DFT results

Formula  Symmetry  Case  Method  Result
Mn4TlAl  Cmmm  -  PBEsol  ΘD (elastic) 435.3 K
MgLa2Y  P4mm  under biaxial strain of +1.6% in the (001) plane, other dimensions fixed  SCAN  density of states within about 0.2 eV of the Fermi energy 1.290 states/eV per atom; mean Fermi speed 2.837 10⁵ m/s; strain energy 2.906 meV per atom; direction-averaged in-plane stress σip (positive for tension) 0.997 GPa